Simulation summary

| Compound | Symmetry | Case | Theory | Remark | Result |
|---|---|---|---|---|---|
| the reaction Al(N(CH3)2)2* + NiCl2* → Al(N(CH3)2)2Cl* + NiCl* on Al/Ni-terminated NiAl(110) | - | - | harmonic transition-state theory on optB88-vdW//rev-vdW-DF2 | the same calculation in rev-vdW-DF2 missed its lab check on barriers; a lower minimum lies just before the saddle | log10 of the forward rate constant in s⁻¹ at 200 °C, per site at unit coverages 13.0; log10 of the forward rate constant in s⁻¹ at 300 °C, per site at unit coverages 13.1; log10 of the forward rate constant in s⁻¹ at 400 °C, per site at unit coverages 13.1 |
| gaseous B(GeH3)Cl2 | - | name: dichloro(germyl)borane | binary-encounter-Bethe (BEB) theory on Hartree-Fock orbitals with an ωB97M-V threshold | not checked against measurements | total electron-impact ionization cross section at 12 eV 0.230 Å²; total electron-impact ionization cross section at 15 eV 1.49 Å²; total electron-impact ionization cross section at 20 eV 4.54 Å²; total electron-impact ionization cross section at 30 eV 8.67 Å²; total electron-impact ionization cross section at 50 eV 11.7 Å²; total electron-impact ionization cross section at 70 eV 12.1 Å² |
| H$_2$O(ad) on a Ru(0001) slab preloaded with 1.9 C5H4Et groups per nm² | - | 1.59 nm² surface supercell | rev-vdW-DF2 | this method missed its lab check on clean surfaces; the clean surface's cell may differ in width | ΔΔE_ads vs. clean surface (positive = weaker binding) 0.13 eV |
| reaction C2* → 2 C* on Si-terminated HfSi(210) (axes b < c < a) | - | - | rev-vdW-DF2 | the saddle has no imaginary mode on a rigid slab; the surface itself rearranges | breaking C–C bond length in the transition state 2.42 angstrom; net Bader charge of the adsorbate at the transition state -3.45 e; change in forward activation energy on including zero-point energy -0.09 eV |
| CFCFO⁺ formation from gas-phase (COF)$_2$ (e⁻ + (COF)$_2$ → CFCFO⁺ + O + 2e⁻) | - | parent molecule: oxalyl fluoride | CCSD(T)//ωB97X-D3(BJ) | - | thermochemical threshold at 0 K 18.07 eV |
| gaseous HO2 | - | name: hydroperoxyl radical | ωB97M-V without VV10//ωB97X-D3(BJ) | not checked against measurements | mean static electronic polarizability ⟨α⟩ 1.94 Å3 |
| Ir(111) with a top layer of composition Ir0.75Bi0.25 | - | - | RPBE | the added element's arrangement is assumed | electron work function 3.96 eV |
| CuAu-ordered GaAlAs$_2$ | - | C$_\text{Al}$ defect, alloy with ordered site occupancies | HSE06 hybrid DFT | this method missed its lab check | highest stable charge state 1 e; lowest charge state that is stable -1 e |
| amorphous WO3 with 4.1 OH per nm² (a model of tungsten's native oxide) | - | pyridine adsorbed, 1.46 nm² cell | ωB97M-V//r²SCAN+rVV10 | not checked against measurements; one patch of a glass that a learned potential made | adsorption energy for molecular (undissociated) adsorption, negative if favourable -1.17 eV |
| Si dangling bond with two Si back bonds and one O back bond near the Si(001)/Al$_2$O$_3$ interface after F addition | - | distance from interface 2 0.6 Å, within Si, underside (001) face adjoining Al$_2$O$_3$ | r2SCAN meta-GGA | one site in one model; the site was built around H, so may be tight; a lower structure may be missing; not checked against measurements | passivation energy relative to F$_2$ molecules (negative if exothermic) with the Fermi level at Si midgap -5.22 eV; defect passivation energy with HF as the reactant and 1/2 H$_2$ as the byproduct (Fermi energy at the center of the silicon bandgap, negative if exothermic) -2.40 eV |
| bare, unpassivated NiSi(010) (space group No. 62, Pnma setting, b shortest) | - | F atom (bonded to Si of the surface; one of 2 alike) of reacted F2 (split into 2 × F (on Si)), areal coverage of 0.89 per square nanometer | r²SCAN+rVV10 | the thin slab distorts; the surface is metastable, as it has a lower form; other products may be lower | F–Si bond length to the surface 1.60 angstrom; height h above the top non-H atom of the adsorbate-free slab 1.6 angstrom |
| the gas-phase abstraction Cu(iPr-amd) + OH → Cu(CH3CH(CH3)NC(CH2)NCH(CH3)CH3) + H2O | - | iPr-amd: N,N'-diisopropylacetamidinate | ωB97M-V//ωB97X-D3(BJ) | - | κ$_{Eck}$ at 100 °C for the highest-lying TS 1; κ$_{Eck}$ at 200 °C for the highest-lying TS 1; κ$_{Eck}$ at 300 °C for the highest-lying TS 1; κ$_{Eck}$ at 400 °C for the highest-lying TS 1 |
| low-cristobalite SiO$_2$(101) with 4.9 single silanol groups per square nanometre | - | reaction O-H* + RuCp2 → O-Ru(C5H5)* + CpH (first ligand exchange), surface cell area 1.63 nm² | transition-state theory on r²SCAN+rVV10 | this method missed its lab check on barriers; the products lie above the transition state | log10[k(100 °C)/s⁻¹], starting from the adsorbed state -11.8; log10[k(200 °C)/s⁻¹], starting from the adsorbed state -6.7; log10[k(300 °C)/s⁻¹], starting from the adsorbed state -3.3; log10[k(400 °C)/s⁻¹], starting from the adsorbed state -1.0 |
| InGaZnO$_4$ in a low-density amorphous state at 5.53 g/cm³ | - | O atom (neighbours Ga at 1.82 Å (which has 4 O), Zn at 2.02 Å (5 O), In at 2.08 Å (5 O); 2.38 Å from the defect) at an O vacancy (charge +2; the missing O was bonded to 1 In and 2 Ga; nearest metals In at 2.3 Å, Ga at 2.5 Å, Zn at 2.9 Å, Ga at 3.1 Å and Ga at 3.5 Å), broadening width 1 eV, energies corrected to reproduce the experimental peak in ZnO | LAK with a full core hole on r²SCAN geometries | such values missed their lab check; a learned potential made the glass | rising-edge energy at 0.25 Mb in the O K-edge absorption spectrum 531.75 eV; O K-edge absorption centroid position in the 528–548 eV window 538.11 eV; O K-edge XAS peak position (1st of 2 peaks) 533.8 eV; O K-edge NEXAFS peak energy (2nd peak out of 2) 537.2 eV |
| amorphous InGaZnO_x (In/Ga/Zn molar ratio 5/1/6) | - | O atom (bonded to 3 In and 1 Zn; 3.35 Å from the defect) at an O vacancy (charge 0; the missing O was bonded to 1 In and 3 Zn; nearest metals In at 1.5 Å, Zn at 1.5 Å, Zn at 2.4 Å, Zn at 2.9 Å and In at 3.5 Å) | r2SCAN meta-GGA | such values missed their lab check; a learned potential made the glass; it may ionize in a larger cell; the sign means little, as η is near 1 | ¹⁷O QCC (C_Q) 1.60 MHz; EFG asymmetry parameter η 0.90 |
| WF$_3$Cl$_3$ → WF$_3$Cl$_2$ + Cl (gas phase) | - | - | B2GP-PLYP-D3(BJ)//ωB97X-D3(BJ) | not checked against measurements | BDE(0 K) 2.76 eV |
| wurtzite ZnO | P63mc | Au on Zn's site, charge +2, spin 1/2, about Cs symmetry, nucleus: Zn with 4 O at 1.94 to 2.01 Å, 2.01 Å from the atom with the most spin, mean of 2 alike | DD-PBE0 on HSE06 geometries | the isotropic part lacks core polarization | ⁶⁷Zn isotropic hyperfine interaction A$_{iso}$ -16.0 MHz; ⁶⁷Zn anisotropic hyperfine constant b (A∥ = a + 2b) -1.88 MHz |
| pristine (0001) facet of α-phase Al$_2$O$_3$ | - | surface O atom (bonded to 3 Al, and to Ga of the adsorbate; 0.1 Å above the adsorbate-free surface's top heavy atom; one of 2 alike) beside reacted GaEt3 (split into C4H10Ga (on Al and O) and C2H5 (on Al)), areal coverage of 0.73 per square nanometer | r²SCAN+rVV10 | other products may be lower | min. O-Al bond distance 1.87 angstrom; largest bonded O–Al distance 2.17 angstrom; surface–adsorbate O–Ga bond length 1.91 angstrom |
| N$_2$H$_4$* → 2 NH$_2$* step on Rh(111) bearing an adlayer of 3.0 CH$_2$CHCH$_2$/nm² | - | 1.01 nm² surface supercell | r²SCAN+rVV10//rev-vdW-DF2 | the same calculation in rev-vdW-DF2 missed its lab check on clean surfaces' barriers; any barrier to entering the layer is left out; the slab's lower magnetic state isn't used | transition-state energy referenced to the vapour-phase reactant -0.82 eV |
| single Ir atom on free-standing ML h-BN with an N-rich 5-7 tilt grain boundary (N-N bonds, misorientation 21.8°) | - | - | RPBE on r²SCAN+rVV10 geometries | not checked against measurements; a trap on the path costs more to leave; from below, a trap on the path costs more to leave; the highest hop lies on one face, not in the crossing | E$_a$ for penetration of the sheet from above, from the landing site 0.80 eV; penetration barrier from below, relative to the landing site 1.24 eV |
| the reaction (Cp)* → cyclo[CCHCHCHCH]* + H* on Ni-terminated δ-Ni2Si(100) (axes b < a < c) | - | - | rev-vdW-DF2 | not checked against measurements | ΔE$_{rxn}$ (species adsorbed separately) 0.65 eV |
| the gas-phase reaction Hf(vinyl)Cl3 → HfHCl3 + C2H2 | - | - | PBE0-D3(BJ) | not checked against measurements; the saddle lies below the separated products | H$_{TS}$ − H$_{reactants}$ at 298 K, single step 183.1 kJ mol⁻¹; entropy of activation at 298 K and 1 bar (one step) -11 J/(mol K) |
| one rhenium atom on an unsupported, defect-free hexagonal bilayer of SiO$_2$ | - | - | HSE06+rVV10 on r²SCAN+rVV10 geometries | the same calculation in r2SCAN+rVV10 missed its lab check; a second code binds it more weakly | binding energy at the most stable site, relative to the free atom (positive = bound) 0.18 eV; relative energy of the permeation transition state (reference: isolated atom) 1.28 eV |
| CH$_2$* → CH* + H* on the Mo/N-terminated β-Mo$_2$N(001) surface | - | - | harmonic transition-state theory on rev-vdW-DF2 | this method missed its lab check on barriers | log10 k$_{fwd}$ (s⁻¹) at 200 °C 12.5; log10 k$_{fwd}$ (s⁻¹) at 300 °C 12.6; log10 k$_{fwd}$ (s⁻¹) at 400 °C 12.6; log10(k$_{rev}$/s⁻¹) at 300 °C, per site at unit coverages 6.6 |
| TiAl (titanium monoaluminide) | P4/mmm | N$_\text{i}$ defect, most favorable position, N surrounded by 2 Al and 4 Ti atoms, supplied by NH$_3$ decomposition with H$_2$ evolution | r²SCAN+rVV10 on rescaled r²SCAN geometries | not checked against measurements; run without spin, though r2SCAN would give the crystal moments | solution energy without ZPE correction -1.44 eV; dissolution energy with r2SCAN zero-point correction -1.86 eV |
| amorphous TiO$_2$ film surface with an areal OH density of 4.1/nm² | - | tetrakis(dimethylamido)hafnium adsorbed on a full inhibitor layer of (dimethylamino)trimethylsilane (bound by SiMe3(NMe2) + H* → SiC3H9* + C2H7N; 3.4 per nm²), less one molecule per cell,, 1.46 nm² surface unit cell | r²SCAN+rVV10 | not checked against measurements; one patch of a glass that a learned potential made | adsorption energy for molecular (undissociated) adsorption, negative if favourable -0.96 eV |
| bare (111)-oriented Cu$_2$O surface | - | ordered monolayer of the carboxylic acid C12H22O2 (R-COOH → RCOO* + H*, R = undec-10-enyl, H* on a surface anion), 4.84 molecules/nm², 3 per cell | rev-vdW-DF2 | this kind of calculation missed its lab check; such tilts were far too large; a non-stoichiometric surface may be more stable; not every molecule is bonded to the surface; protons moved, so the layer isn't quite the equation's product; includes a rearrangement of the surface | average cant angle of the tails, measured from the surface normal 34.7 ° |
| CoSi$_2$ (cobalt disilicide) | Fm$\bar{3}$m | freestanding 1.84 nm (111) film, atomic layers: 18, termination: Si on Co (both surfaces), as-cut outer layer spacing: 0.77 Å, adsorbate: F (ordered, top surface), coverage: 8.2 atoms/nm² | PBEsol on rescaled r²SCAN geometries | partly reconstructed from the ideal cut | DOS(E$_F$) normalised by the number of atoms in the conductor 0.405 states/(eV atom) |
| NH$_2$/NH-terminated a-Si$_3$N$_4$ (4.3 NH$_2$ nm⁻², 4.3 NH nm⁻²) | - | etch step (*N)2SiF2 + H2O(g) → (*N)SiF2(OH) + *NH (H2O breaking the Si-N back bond; once the site has reacted with 1 HF), attack on the 1.73 Å bond of the Si with pre-reaction bonds to F (1.59, 1.61 Å) and N (1.73, 1.75 Å), in a cell of 1.16 nm² | HSE06-D3(BJ)//r²SCAN+rVV10 | not checked against measurements; one patch of a glass that a learned potential made; one site of one small amorphous model; the surface is metastable, as it has a lower form | reactant adsorption energy (negative if bound) -0.49 eV; E(product) − E(separated reactants) at the best site found -1.04 eV |
| zircon (ZrSiO$_4$) | - | P$_\text{Si}$ defect | r²SCAN with HSE06 band edges | this method missed its lab check | highest stable charge state 1 e; lowest charge state that is stable -1 e |
| gaseous Co(NH2)(chd) | - | name: amido(1,3-cyclohexadiene)cobalt | ωB97M-V without VV10//ωB97X-D3(BJ) | a ground state's spin is unsure | permanent dipole moment 1.94 D |
| zinc-blende GaAs | F-43m | Al on Ga's site next to a vacancy of Ga, in the lowest form on its migration path | DFT (PBEsol) | a rival form or path lies close; the same calculation in r2SCAN missed its lab check | algebraically smallest eigenvalue of P$_{ij}$, the elastic dipole tensor, in the -3 charge state with E$_F$ at the valence-band edge (positive if the crystal expands) -8.1 eV; intermediate principal double-force moment of the defect (elastic dipole, positive = expansive), charge -3, Fermi level at the top of the valence band -7.9 eV; largest principal value of the elastic dipole tensor in charge state -3 with the Fermi level at the VBM (positive for lattice expansion) -7.8 eV |